1. ordered Sr0.5Ca0.5Au2Al (space group C2/m, monoclinic): r2SCAN V/N 22.5 Å^3/atom
2. Sr3Lu4O9 (space group R32, rhombohedral): r2SCAN V/N 15.4 Å^3/atom
3. PtCoGa (space group P-1, triclinic): PET-OMat-S (machine-learned potential) V/N 13.7 Å^3/atom
4. Ag2CrGaF8 (space group Cmmm, orthorhombic): HSE06 V/N 14.7 Å^3/atom
5. SrHN (space group Cmcm, orthorhombic): mBEEF V/N 15.4 Å^3/atom
6. ScCoPt2 (space group P4/mmm, tetragonal): r2SCAN V/N 15.0 Å^3/atom
7. LaIr (space group P6_3/mmc, hexagonal): PBEsol V/N 24.3 Å^3/atom
8. TiMnSb (space group P4/nmm): WC V/N 16.9 Å^3/atom